Computed values

Formula, Symmetry, Case, Theory, Result
SbAsTe3, C2/m, -, G0W0 from r²SCAN, computed G0W0 band gap to which the spectrum is shifted 0.77 eV; computed fundamental band gap from G₀W₀ 0.77 eV
Ca3MoO6, R-3, -, G0W0 from r²SCAN, computed G0W0 band gap to which the spectrum is shifted 4.57 eV; computed fundamental band gap from G₀W₀ 4.57 eV
MgZn2S3, Cmc21, "gap: G0W0, wavelength: 589, thickness: 500", G0W0 from r²SCAN, computed G0W0 band gap to which the spectrum is shifted 4.38 eV